DFT results

When Ti5Au2Al (space group I4/mmm) is calculated with HSEsol, the mean density of states in a window of roughly ±0.2 eV centred on EF is 0.558 states/eV per atom.
When a (110)-oriented surface of Au4HfMg3 (space group P4/mmm, no. 123) (thickness t = 9.1 Å) is calculated with r²SCAN+SOC (remark: doubtful), the mean density of states in a window of roughly ±0.2 eV centred on EF is 0.501 states/eV per atom.
We ran r2SCAN on a (100)-oriented surface of Ni2SrSb2 (space group P4/nmm, no. 129) (thickness t = 4.5 Å) and found that its mean density of states in a window of roughly ±0.2 eV centred on EF is 0.762 states/eV per atom.
We ran r²SCAN+D3(BJ)-ATM on a (001)-oriented surface of GaPd6Ca2 (space group C2/m, no. 12) (thickness t = 11.7 Å) and found that its mean density of states in a window of roughly ±0.2 eV centred on EF is 0.328 states/eV per atom.
We ran PBEsol on the (010) surface of CoNi2Te2 (space group Ibam) (15.5 Å film) and found that its mean density of states in a window of roughly ±0.2 eV centred on EF is 0.730 states/eV per atom.
When a (110)-oriented surface of Y4CN (space group Imma, no. 74) (thickness t = 5.0 Å) is calculated with r2SCAN, the mean density of states in a window of roughly ±0.2 eV centred on EF is 0.716 states/eV per atom.
When a (010)-oriented surface of NiRhY3 (space group P21/m, no. 11) (thickness t = 3.9 Å) is calculated with HISS, the mean density of states in a window of roughly ±0.2 eV centred on EF is 0.549 states/eV per atom.
We ran PBEsol on a thin (100)-oriented layer of In2AuPd2 (film thickness ~11 Å, plane indexed on the ordered lattice, Sb replacing the outermost In atoms) and found that its mean density of states in a window of roughly ±0.2 eV centred on EF is 0.415 states/eV per atom.
We ran AM05 on a (10-10)-oriented surface of Ag5Se (space group P-62m, no. 189) (thickness t = 17.5 Å) and found that its mean density of states in a window of roughly ±0.2 eV centred on EF is 0.265 states/eV per atom.
When a (010)-oriented surface of ZrY5Sb6 (space group C2/m, no. 12) (thickness t = 19.3 Å) is calculated with HSEsol, the mean density of states in a window of roughly ±0.2 eV centred on EF is 0.221 states/eV per atom.
When a (110)-oriented surface of Zn2AgSc (space group Fm-3m, no. 225) (thickness t = 9.0 Å) is calculated with HSE12s, the mean density of states in a window of roughly ±0.2 eV centred on EF is 0.308 states/eV per atom.
When a (110)-oriented surface of In4ZnCa5 (space group P4/mmm, no. 123) (thickness t = 10.7 Å) is calculated with r²SCAN+SOC (remark: doubtful: the cells may differ in a second way, such as a distortion that only some of them made, so their differences needn't come from the stated change), the mean density of states in a window of roughly ±0.2 eV centred on EF is 0.517 states/eV per atom.
When ZnAuGe (space group F-43m, no. 216) is calculated with LDA, the mean density of states in a window of roughly ±0.2 eV centred on EF is 0.292 states/eV per atom and the average vF is 10.42 10⁵ m/s.
When a (100)-oriented surface of AlAuTa2 (space group I4/mmm, no. 139) (thickness t = 9.7 Å) is calculated with PBEsol, the mean density of states in a window of roughly ±0.2 eV centred on EF is 0.715 states/eV per atom.
When a freestanding sheet of V2PtSe6 (space group C2/m, no. 12) (number of layers: 2) is calculated with r2SCAN, the mean density of states in a window of roughly ±0.2 eV centred on EF is 0.330 states/eV per atom, the spin polarization ratio near the Fermi energy is 50.49 % and the largest atomic spin magnetic moment is 1.359 μ_B.
We ran r²SCAN+SOC on a (100)-oriented surface of Nb2Ta2Ti (space group C2/m, no. 12) (thickness t = 6.7 Å) and found that its mean density of states in a window of roughly ±0.2 eV centred on EF is 1.275 states/eV per atom.